Computed values

Compound, Case, Theory, Remark, Binary-collision lower limit on the He ion energy needed for the threshold recoil [eV], Binary-collision lower limit on the Ne ion energy needed for the threshold recoil [eV], Binary-collision lower limit on the Ar ion energy needed for the threshold recoil [eV], Binary-collision lower limit on the Kr ion energy needed for the threshold recoil [eV], Binary-collision lower limit on the Xe ion energy needed for the threshold recoil [eV], Incident e⁻ energy at the onset of ejection by direct momentum transfer [keV]
initially clean Mo(110) with 1.2 S atoms added per nm², "recoil ejection of S from the surface, kick along the outward normal to the S atom, which has 4 S-Mo bonds to the surface and is outermost, 0.84 nm² cell at 0 K", r2SCAN molecular dynamics, "this method missed its lab check on differences between elements' cohesive energies; from the kinematics of one elastic head-on hit from behind, so not a sputtering threshold", 16.7, 6.94, 6.66, 8.22, 10.4, 88.5